Computed values

anatase TiO2 with 1 Al for Ti and 1 Sb for Ti in 16 formula units, lowest arrangement found, stress-free, space group Pmm2, the ideal anatase cell's axes a ≤ b / r²SCAN+rVV10 (remark: this method missed its lab check) / polar soft-mode frequency ω_SM along a 260 cm-1 / frequency of the soft mode polarized along b 210 cm-1 / soft phonon frequency for polarization along c 326 cm-1 / a-axis soft-mode contribution normalized to the a-axis ionic dielectric constant 0.59 / fractional soft-mode contribution to ε_ion along b 0.20 / fractional soft-mode contribution to ε_ion along c 0.20